A freestanding sheet of Mo3SSe5 (space group Cm) (2 ML) was studied in PBE+D3(BJ), where its average distance from each atom to its closest neighbor equals 2.484 Å, its distance between the outermost atomic planes equals 9.729 Å and its mean layer spacing equals 6.324 Å.
TaCu(11-20) (space group R-3m) (t_film = 6.9 Å) was studied in DFT (PBEsol), where its average distance from each atom to its closest neighbor equals 2.580 Å, its extent of the slab's atomic coordinates along the surface normal equals 5.292 Å and its closest atom–atom distance equals 2.472 Å.
AuCuSn8(100) (space group C222) (t_film = 10.0 Å) was studied in DFT (PBE), where its average distance from each atom to its closest neighbor equals 2.736 Å, its extent of the slab's atomic coordinates along the surface normal equals 8.944 Å and its closest atom–atom distance equals 2.677 Å.
Within DFT (PBEsol), ScTlSe2(11-20) (space group R-3m) (t_film = 7.8 Å) is found to have an average distance from each atom to its closest neighbor of 2.713 Å, an extent of the slab's atomic coordinates along the surface normal of 6.127 Å and a closest atom–atom distance of 2.546 Å.
Within DFT (PBEsol), FeCoB2(100) (space group Pmn2_1) (t_film = 4.5 Å) is found to have an average distance from each atom to its closest neighbor of 1.931 Å, an extent of the slab's atomic coordinates along the surface normal of 2.944 Å and a closest atom–atom distance of 1.798 Å.
Within DFT (PBEsol), the (11-20) surface of Ca2SbBr (space group P-6m2) (5.3 Å film) is found to have an average distance from each atom to its closest neighbor of 2.977 Å, an extent of the slab's atomic coordinates along the surface normal of 3.342 Å and a closest atom–atom distance of 2.957 Å.
Within DFT (PBE), GeSiCSn(11-20) (space group R3m) (t_film = 7.5 Å) is found to have an average distance from each atom to its closest neighbor of 2.065 Å, an extent of the slab's atomic coordinates along the surface normal of 6.819 Å and a closest atom–atom distance of 1.797 Å.
A sheet of NiGaS2BrCl was studied in DFT (r2SCAN), where its average distance from each atom to its closest neighbor equals 2.333 Å, its distance between the outermost atomic planes equals 5.399 Å, its a equals 5.977 Å, its b equals 5.977 Å, its mean bond length at the Br site for 2-fold coordination equals 2.476 Å and its mean bond length at the Cl site for 2-fold coordination equals 2.336 Å.